{"compound": "MgWSe4", "space_group": "P2/c", "method": "r²SCAN", "average of the 6 shortest interatomic distances from the W site [Å]": 2.514}
{"compound": "monoclinic SnW2Se6", "space_group": "C2/m, no. 12", "method": "rVV10", "average of the 6 shortest interatomic distances from the W site [Å]": 2.624}
{"compound": "ZrW2S5Se", "space_group": "Cm", "method": "r²SCAN+rVV10", "average of the 6 shortest interatomic distances from the W site [Å]": 2.473}
{"compound": "monoclinic Ti2TaWC4", "space_group": "P2/m, no. 10", "method": "PBEsol", "average of the 6 shortest interatomic distances from the W site [Å]": 2.171}
{"compound": "monoclinic HfZr2WN4", "space_group": "P2/m, no. 10", "method": "r²SCAN", "average of the 6 shortest interatomic distances from the W site [Å]": 2.241}